Simulation summary

compound, system, theory, remark, nonlocal dispersion term of the adsorption energy [eV]
ClF3/m-HfO2(001) (clean surface), "coverage 0.95 per nm², reacted: split into FCl (on O) and 2 × F (on Hf), 2 Cl-F bonds opened", r2SCAN+rVV10, "the surface is metastable, as it has a lower form", -0.32
"GaEt3 adsorbed on fluorinated rutile SnO2(110), with 4.7 terminal F and 4.7 bridging F per nm²", molecularly adsorbed at 0.78 per nm², r2SCAN+rVV10, "the gap nearly closes, so it's sensitive to the cell and method; at best metastable, as a reacted form is lower in r2SCAN+rVV10", -0.47
F2 on the clean Ti-terminated TiN(111) surface, "coverage 1.08 per nm², reacted: split into 2 × F (on Ti), 1 F-F bond opened", r2SCAN+rVV10, the slab's magnetism is unchecked; the slab's magnetism is probably much exaggerated, -0.14